Computed values

monoclinic HfO2 (P21/c), Ba on Hf's site next to F on O's site, on the O site with 3 Hf neighbours at a mean 2.08 Å, net spin 1 μB at charge -2 and 0 μB at charge -3 by HISS (remark: it has rearranged away from the named sites; one charge is never the lowest (negative U); the host also self-traps holes; such values missed their lab check) -> vertical transition energy for radiative hole capture, initial charge state -3 5.36 eV
A-type La<sub>2</sub>O<sub>3</sub>, N<sub>O</sub> defect, total magnetization (μB): 1 for q = +2, 0 for q = +1 by r²SCAN (remark: one charge is never the lowest (negative U); the host also self-traps holes; such energies were too low in their lab check) -> vertical transition energy for radiative hole capture, initial charge state +1 0.14 eV, vertical excitation energy from the VBM to the defect level, initial charge state +2 2.47 eV